First-principles data

* LaRuCoAs<sub>2</sub> [I-4m2]: HSE12+SOC calculated band-gap energy 0.0 eV
* Hg<sub>2</sub>Be<sub>2</sub>SSe<sub>3</sub> [P3m1], cell parameters taken from Cd<sub>2</sub>Be<sub>2</sub>SSe<sub>3</sub>: TM calculated band-gap energy 0.3 eV
* TiNiGe [Pnma], +1.5% biaxial strain in (001), no Poisson relaxation: GGA-PBEsol calculated band-gap energy 0.0 eV
* B4AsP3 [P-43m]: DFT-LDA calculated band-gap energy 1.0 eV
* Y<sub>3</sub>ScO<sub>6</sub> [R-3], uniaxial strain ε = -2% along [11-20]: HISS calculated band-gap energy 7.0 eV
* Co<sub>2</sub>Ga<sub>3</sub> [P-3m1]: HSE calculated band-gap energy 0.0 eV
* BaHfS<sub>3</sub> [C2/m]: HSEsol calculated band-gap energy 1.1 eV
* Sr<sub>2</sub>CdO<sub>3</sub> [P-3m1]: r²SCAN calculated band-gap energy 2.7 eV
* Mg<sub>2</sub>Hg<sub>3</sub>Se<sub>3</sub>Te<sub>2</sub> [R3m], biaxial ε<sub>∥</sub> = -3%, (0001) plane: DFT-LDA calculated band-gap energy 0.0 eV
* K3NaMoWO8 [P3m1], +1% uniaxial strain along [11-20], other dimensions held: GGA-PBEsol (remark: doubtful: the cells may differ in a second way, such as a distortion that only some of them made, so their differences needn't come from the stated change) calculated band-gap energy 4.6 eV
* La3Te2S [P-3m1], at 6 GPa: HSE calculated band-gap energy 0.0 eV
* Nb<sub>3</sub>Mo<sub>3</sub>AgAl [Pmm2]: HSE calculated band-gap energy 0.0 eV
* LiZrSe2 [P-3m1], -0.75% uniaxial strain along [0001]: HSE calculated band-gap energy 0.0 eV
* ordered Mo<sub>0.75</sub>W<sub>0.25</sub>O<sub>3</sub> [Cm], at p = 2 GPa: GGA-PBEsol calculated band-gap energy 1.1 eV
* RbSc2F7 [Cmmm]: GGA-PBEsol calculated band-gap energy 5.8 eV
* InSnTe3 [P-31m]: HSE06+D3(BJ) calculated band-gap energy 0.4 eV